{"formula": "Cu_1 on Mo(110)", "xc": "r2SCAN+rVV10", "nearest-neighbour distance to Mo at the preferred adsorption site [Å]": 2.50, "Δz from the clean surface's topmost atom, at the most stable binding site [Å]": 1.89, "Bader partial charge at the energetically preferred site [e]": -0.27, "magnitude of the adatom's Hirshfeld magnetic moment (spin only) at the lowest-energy site [μB]": 0.00}